Calculated properties

formula & symmetry & theory & colour CIELAB (L*) & colour CIELAB (a*) & colour CIELAB (b*) & colour CIELAB (C*) \\
\hline
Li3Tl2 & R-3m & r²SCAN & 80 & 1 & -3 & 3 \\
fluorite PaO2 & - & r²SCAN & 57 & -18 & 57 & 60 \\
Y2Au4ZnGa3 & P-4m2 & r²SCAN & 77 & 7 & 7 & 9 \\
Y2ScAgO & P4/mmm & r²SCAN & 78 & -9 & 4 & 10 \\
Ba3AgZn2 & P4/mmm & r²SCAN & 75 & -3 & -8 & 8 \\
Cu4ScSe4 & I-42m & r²SCAN & 56 & 0.00 & -12 & 12 \\
PdZn5 & Pmmn & r²SCAN & 88 & 0.00 & 4 & 4 \\
Y2AsSe & R-3m & r²SCAN & 49 & -9 & -15 & 17 \\
La3Y3MgS8 & R-3m & r²SCAN & 41 & 2 & 11 & 11 \\
Ba3Au2Sb2 & C2/m & r2SCAN+rVV10 & 65 & -1 & -4 & 4 \\
ScZr5Zn4 & P4/mmm & r²SCAN & 80 & -2 & 2 & 3 \\
Ca2AgSb & P4/mmm & r2SCAN+rVV10 & 70 & 6 & -3 & 7 \\